{"compound": "ordered Mg₂Si₀.₅Ge₀.₅O₄", "space_group": "P3m1", "method": "SevenNet-0+D3(BJ) (machine-learned potential)", "energy of formation [eV/atom]": -2.6}
{"compound": "Co1 Ti5", "space_group": "P6₃/mmc", "method": "WC", "remark": "doubtful: it includes the strain energy of another functional's geometry", "energy of formation [eV/atom]": -0.1}
{"compound": "Cu2 Mo1 Pt3", "space_group": "P4/mmm", "method": "OFR2", "remark": "doubtful: it includes the strain energy of another functional's geometry", "energy of formation [eV/atom]": -0.2}
{"compound": "Hf2 Nb1 Te2", "space_group": "I4/mmm", "method": "rev-vdW-DF2", "energy of formation [eV/atom]": -0.6}
{"compound": "Mo2 Nb1 Ni2 Ti7", "space_group": "I4mm", "method": "HSE06", "energy of formation [eV/atom]": -0.1}
{"compound": "Ag2 Be1 Cl4", "space_group": "I-42m", "method": "PET-OMAD-S (machine-learned potential)", "energy of formation [eV/atom]": -0.9}
{"compound": "As2 Mo1 Nb1", "space_group": "Pc", "method": "PBEsol", "energy of formation [eV/atom]": -0.5}
{"compound": "Co8 In1 Mn4 Zn3", "space_group": "Pm-3m", "method": "MACE-MPA-0 (machine-learned potential)", "energy of formation [eV/atom]": 0.0}
{"compound": "Ir3 Nb1", "space_group": "P6₃/mmc", "method": "r²SCAN", "energy of formation [eV/atom]": -0.7}
{"compound": "Be1 Hg4 Te5", "space_group": "Cm", "method": "r²SCAN", "energy of formation [eV/atom]": -0.2}
{"compound": "Cl4 F1 H1 La2", "space_group": "C2/m", "method": "SevenNet-0+D3(BJ) (machine-learned potential)", "remark": "doubtful: it relaxed to a cell whose proportions differ from the given one's by over 8%", "energy of formation [eV/atom]": -2.6}
{"compound": "Cr1 Nb5", "space_group": "Cmmm", "method": "r²SCAN", "energy of formation [eV/atom]": 0.1}
{"compound": "La2Hf3O9", "space_group": "I23", "method": "PBEsol", "energy of formation [eV/atom]": -3.4}
{"compound": "Au1 Cu1 Pd3", "space_group": "C2/c", "method": "r²SCAN", "energy of formation [eV/atom]": -0.1}
{"compound": "C1 Ge2 Si5 Sn2", "space_group": "Cm", "method": "MACE-MPA-0 (machine-learned potential)", "energy of formation [eV/atom]": 0.2}
{"compound": "Hf1 Mg3 Ni4", "space_group": "P4/mmm", "method": "PBEsol", "energy of formation [eV/atom]": -0.2}